First-principles data

Crystal	Symmetry	Theory	Volume per atom [Å3/atom]
cubic perovskite CsCaF3	Pm-3m	PET-MAD-S 1.6 (machine-learned potential)	18
monoclinic LaLuAl2O6	P21/c	DFT-PBEsol	13